First-principles data

[HSE06] Li2MgRuH6 (space group P-31m): calculated electronic band gap = 3.77 eV
[r²SCAN+rVV10] CoFeO4H2 (space group P2_1/c): bulk modulus = 198 GPa
[r²SCAN] Ba5Sb3 (space group P6_3/mcm): atomic volume = 43.4 A^3/atom
[r²SCAN] Al2OsThSi (space group I4mm): bulk modulus = 119 GPa
[r²SCAN] Li4SeS2 (space group P4mm): net spin moment = 0.00 μ_B/atom
[r²SCAN, of the electrons alone] Cs2MgRu(CN)6 (space group Fm-3m): real part of the refractive index = 1.687, birefringence = 0.000
[r²SCAN+rVV10] ScLiCs2Cl6 (space group R-3m): enthalpy of formation = -2.47 eV per atom
[r²SCAN] NaOH (space group Pbcm): bulk modulus = 44 GPa
[r²SCAN+rVV10] UBiYO6 (space group P3m1): enthalpy of formation = -2.96 eV per atom
[G₀W₀@r²SCAN, before the exciton] ZnNH (space group Pmn2_1): calculated QP gap Eg (G₀W₀, no e–h interaction) = 2.20 eV
[PBEsol+DMFT at 600 K, paramagnetic] PtCoLi4O6 (space group C2), double counting: following, kelvin: 600: Eg (DMFT, paramagnetic) = 0.0 eV, largest PM-state long-lived site magnetic moment along one axis calculated with DMFT = 1.0 Bohr magnetons, maximum root-mean-square z component of the instantaneous local moment in DMFT = 1.56 Bohr magnetons
[r²SCAN] CaTlSiF7 (space group Cmcm): calculated density = 4.08 g cm⁻³, formation energy ΔEcp relative to the most competing phases = 172 meV atom⁻¹, E_coh = 4.76 eV per atom
[HSE06] HgAgCsSe2 (space group Cmme): calculated minimum vertical gap between the valence and conduction bands = 1.40 eV
[PBE] Ni3Gd (space group R-3m): enthalpy of formation = -0.39 eV per atom
[r²SCAN+U] MnMg4O5 (space group I4/m): calculated density = 3.98 g cm⁻³, formation energy ΔEcp relative to the most competing phases = 18 meV atom⁻¹
[HSE06] InBa2HO3 (space group Immm): calculated minimum vertical gap between the valence and conduction bands = 4.58 eV